r2SCAN+rVV10 predicts that (Y, P) co-doped monoclinic HfO2 (P21/c) with 6.25% Y and 6.25% P on the cation sites (fully relaxed Hf28Y2P2O64 supercell, one special quasi-random structure) has a monoclinic angle β of 99.9 ° and a cell volume normalized per cation site of 34.92 Å^3.